r2SCAN+rVV10 gives Na2GdCl5 [Pnma] a calculated band gap of 3.89 eV. When Fe2O3 (α, R-3c) is measured, the formation enthalpy is -824.2 kJ/mol (298 K). PBE gives orthorhombic Fe2O3 [Pbcn] a formation enthalpy of -1.28 eV per atom. PBE predicts that monoclinic CoWOF6 [Cm] has a mean atomic volume of 15.5 Å³/atom. r2SCAN predicts that rhombohedral NiCu2ZnSb2 (01-15) [R3m] (without spin polarization) has a surface energy of 0.85 J m-2.